L12 zirconium trialuminide in Pm3̄m, substitutional lutetium on the zirconium site, 1 in 8 by PBEsol → substitution energy 0.18 eV
hafnium zirconium tin sulfide HfZr₂SnS₈ in P3m1, substitutional bromine on the sulfur site (site 1 of 8), 1 in 24 by MACE-MPA-0+D3(BJ) (machine-learned potential) → substitution energy -0.06 eV
α-tin(II) sulfide, substitutional cadmium on the tin site, 1 in 16 by PBEsol (remark: doubtful: it relaxed to a cell whose proportions differ from the given one's by over 8%) → substitution energy 0.45 eV
CaHBr2 in P-1, I substituting for Br (site 2 of 2), 1 in 16 by r2SCAN → substitution energy 0.63 eV
Ti₂CSb in R3̄m, substitutional boron on the carbon site, 1 in 7 by PBEsol → substitution energy 0.82 eV
Ag5Se4 in I4/m, Sb substituting for Ag (6-fold site), 1 in 15 by PBEsol → substitution energy -0.49 eV
FeIr₃ intermetallic in Pm3̄m, substitutional indium on the iridium site, 1 in 24 by MACE-MPA-0 (machine-learned potential) → substitution energy 0.72 eV
Mo2Ga2C in P63/mmc, Fe substituting for Mo, 1 in 16 by PBEsol → substitution energy 0.59 eV
γ′-TaCo₃, substitutional lithium on the cobalt site, 1 in 24 by r2SCAN → substitution energy 1.22 eV
ScHfZr₂ intermetallic in P4/mmm, substitutional tantalum on the hafnium site, 1 in 8 by PBEsol → substitution energy 0.51 eV
lanthanum gallium oxide La₃GaO in R3̄m, substitutional nitrogen on the oxygen site, 1 in 7 by SevenNet-l3i5 (machine-learned potential) → substitution energy 2.79 eV
CoIn₈ intermetallic in P31m, substitutional magnesium on the indium site (next to 9 In), 1 in 24 by r2SCAN+rVV10+SOC → substitution energy 0.11 eV
Pd2SeS3 in P21, As substituting for Se, 1 in 4 by HSE06 (remark: doubtful: it includes the strain energy of another functional's geometry) → substitution energy 0.93 eV
La2Ir4InGa3 in P-4m2, Pb substituting for In, 1 in 4 by HSE06 → substitution energy 0.72 eV
cubic palladium diselenide, substitutional lead on the palladium site, 1 in 8 by r2SCAN+SOC (remark: doubtful) → substitution energy 0.75 eV
Ag₂Sn intermetallic in P6̄2m, substitutional lead on the silver site (13-fold site), 1 in 18 by SevenNet-l3i5 (machine-learned potential) → substitution energy 0.37 eV
MgBi2O6 in P42/mnm, Sc substituting for Bi, 1 in 8 by LDA (remark: doubtful: it includes the strain energy of another functional's geometry) → substitution energy -4.24 eV
akimotoite (MgSiO3) in R-3, Ta substituting for Mg, 1 in 8 by PBEsol → substitution energy 6.38 eV
CuAlTe2 in I-42d, Mn substituting for Al, 1 in 10 by r2SCAN (remark: doubtful) → substitution energy 0.37 eV
Ti2Rh in I4/mmm, Cu substituting for Ti, 1 in 18 by r2SCAN → substitution energy 1.55 eV
AZTS in I4̄2m, substitutional niobium on the silver site, 1 in 10 by SCAN+rVV10 (remark: doubtful: it includes the strain energy of another functional's geometry) → substitution energy 0.40 eV
tantalum tungsten vanadium sulfide TaWV₂S₈ in Pmm2, substitutional antimony on the vanadium site (site 1 of 2), 1 in 4 by rVV10 → substitution energy 4.26 eV
IrPtCuAl intermetallic in F4̄3m, substitutional palladium on the platinum site, 1 in 8 by r2SCAN → substitution energy 0.19 eV
titanium trisulphide in P2₁/m, substitutional iridium on the sulfur site (site 2 of 3), 1 in 24 by mBEEF (remark: doubtful: it includes the strain energy of another functional's geometry) → substitution energy 3.41 eV